copper in Fm-3m, #225, decohesion at a (100) layer of tantalum atoms substituting for copper, Ta areal density 3.92 nm⁻², i.e. 1 per 4 in-plane primitive cells, uncharged cell, interlayer spacing 1.79 Å at the cut / RPBE on rescaled r²SCAN geometries (remark: not checked against measurements) / change in unrelaxed cleavage energy per Ta atom with respect to the pristine crystal 0.86 eV / critical stress σc for rigid cleavage, estimated at the r²SCAN peak-stress opening 20.9 GPa / peak traction change Δσ_max/σ_max,0 relative to the pure crystal (estimated at the r²SCAN peak opening) 14.4 %